Calculated properties

CaY2HfSe6 [C2/c] by r2SCAN -> theoretical density 5.05 g/cm3, energy relative to competing phases 14 meV/atom, cohesive energy 5.20 eV/atom